Computed values

G-phase Zr6Ni16Si7 by r2SCAN => theoretical density 7.57 g/cm3, energy above the lowest-energy combination of other phases -89 meV per atom, atomization energy per atom 5.66 eV per atom, density of states at the Fermi level 0.57 per eV per atom
LiAl3As2Se2 (#115) by r2SCAN+rVV10 => theoretical density 3.61 g/cm3, energy above the lowest-energy combination of other phases 14 meV per atom, atomization energy per atom 3.96 eV per atom
MgGa2GeP4 (I-4) by r2SCAN => theoretical density 3.54 g/cm3, energy above the lowest-energy combination of other phases 36 meV per atom, atomization energy per atom 3.53 eV per atom
Hf3TaCu3Pb (#139) by r2SCAN => theoretical density 12.35 g/cm3, energy above the lowest-energy combination of other phases 145 meV per atom, atomization energy per atom 5.21 eV per atom, density of states at the Fermi level 0.52 per eV per atom
AsO2 (arsenic dioxide) (#15) by r2SCAN+rVV10 => theoretical density 5.74 g/cm3, energy above the lowest-energy combination of other phases 61 meV per atom, atomization energy per atom 4.14 eV per atom
Hg3ZnBeSe5 (#1) by r2SCAN+rVV10 => theoretical density 7.22 g/cm3, energy above the lowest-energy combination of other phases 31 meV per atom, atomization energy per atom 2.61 eV per atom
Sc4Ti4TeO16 (#2) by r2SCAN => theoretical density 4.00 g/cm3, energy above the lowest-energy combination of other phases 45 meV per atom, atomization energy per atom 6.54 eV per atom
Ag4Mg8ZnAl3Te16 (#6) by r2SCAN => theoretical density 4.53 g/cm3, energy above the lowest-energy combination of other phases 32 meV per atom, atomization energy per atom 3.01 eV per atom, density of states at the Fermi level 0.29 per eV per atom
NaAlSi2N4 (#7) by r2SCAN+rVV10 => theoretical density 3.23 g/cm3, energy above the lowest-energy combination of other phases 102 meV per atom, atomization energy per atom 5.48 eV per atom
Os35Cu (#187), no spin by r2SCAN => theoretical density 22.19 g/cm3, atomization energy per atom 7.97 eV per atom, density of states at the Fermi level 0.581 per eV per atom
TaW3 (#12) by PBEsol => theoretical density 18.90 g/cm3, energy above the lowest-energy combination of other phases 1 meV per atom, density of states at the Fermi level 0.36 per eV per atom
Mg2HgTe3 (#58) by r2SCAN+rVV10 => theoretical density 5.11 g/cm3, energy above the lowest-energy combination of other phases 32 meV per atom, atomization energy per atom 2.69 eV per atom
Zn2PdRe2TeO14 (#163) by r2SCAN+rVV10 => theoretical density 6.10 g/cm3, energy above the lowest-energy combination of other phases 3 meV per atom, atomization energy per atom 4.74 eV per atom
Ta5GeB2 (I4/mcm) by r2SCAN => theoretical density 14.64 g/cm3, energy above the lowest-energy combination of other phases -45 meV per atom, atomization energy per atom 7.66 eV per atom, density of states at the Fermi level 0.30 per eV per atom
Ta2SnC (P63/mmc) by r2SCAN => theoretical density 13.05 g/cm3, energy above the lowest-energy combination of other phases 146 meV per atom, atomization energy per atom 7.07 eV per atom, density of states at the Fermi level 0.36 per eV per atom
SiO2 (silica) (#12) by BEEF-vdW => theoretical density 1.94 g/cm3; vs measured: SiO2 (amorphous): density 2.27 g/cm³ (300 K)